DFT results

Ti–Ta–Lu–O glass (17.8 at.% Ti, 11.7 at.% Ta, 2.2 at.% Lu and 68.3 at.% O) / r2SCAN+rVV10 (remark: a learned potential made the glass) / average Lu Born effective charge Z*: 4.05 e / average O Born effective charge Z*: -2.53 e / average Ta Born effective charge Z*: 6.28 e / average Ti Born effective charge Z*: 5.03 e
Si–Al–Y–O glass (23.9 at.% Si, 7 at.% Al, 4.2 at.% Y and 64.8 at.% O) / r2SCAN+rVV10 (remark: a learned potential made the glass) / mass density: 2.772 g/cm³ / Young's modulus E: 81.664 GPa / mean number of nearest neighbours around a cation: 4.316 / average distance between bonded atoms: 1.778 Å / ΔEf: -3.101 eV atom⁻¹
amorphous Sn78Si22 oxide / r2SCAN+rVV10 (remark: a learned potential made the glass) / mass density: 5.62 g/cm³
amorphous Si51Mg28Y21 oxynitride with 28% N / DFT-r2SCAN (remark: a learned potential made the glass) / formation energy E_f: -2.563 eV atom⁻¹
GeAsS glass (atomic ratio Ge:As:S = 40:25:35) / r2SCAN with HSE06's shift (remark: a learned potential made the glass; this method failed a lab check: Tauc gap, between like materials) / calculated optical gap E_opt from Tauc extrapolation: 0.799 eV
glassy CoB (atomic ratio Co:B = 69:31) / DFT-r2SCAN (remark: a learned potential made the glass) / mass density: 8.045 g/cm³ / CN_avg: 11.87 / average distance between bonded atoms: 2.345 Å / ΔEf: -0.013 eV atom⁻¹
Ta–Si–Al–O glass (17.7 at.% Ta, 9.3 at.% Si, 4 at.% Al and 68.9 at.% O) / r2SCAN+rVV10 (remark: a learned potential made the glass) / mass density: 5.237 g/cm³ / Young's modulus E: 71.456 GPa / mean number of nearest neighbours around a cation: 4.757 / average distance between bonded atoms: 1.831 Å / ΔEf: -3.006 eV atom⁻¹
amorphous Hf50Lu30La12Si8 oxide / r2SCAN+rVV10 (remark: a learned potential made the glass) / Cahill minimum lattice thermal conductivity at 300 K: 0.86 W/m·K / κ_min (Cahill-Pohl, high-T limit): 0.95 W/m·K / longitudinal acoustic (LA) sound velocity vLA: 4.66 km s⁻¹ / shear sound velocity: 2.44 km s⁻¹